1. trigonal TaPtS₂Se₂ (P3m1, no. 156): vdW-DF3-opt2 density of states N(E) averaged over approximately EF ± 0.4 eV 0.314 states/eV per atom
2. pseudobrookite-type aluminum titanate, ruthenium at the titanium position (Ru_Ti), on 1 of 6 sublattice sites: DD-r2SCANH computed largest eigenvalue gap in the neighborhood of the Fermi level 3.579 eV, computed HOMO-LUMO energy gap ΔEHL 3.579 eV, total spin magnetic moment of the cell 2 Bohr magnetons, largest atomic spin magnetic moment 1.604 Bohr magnetons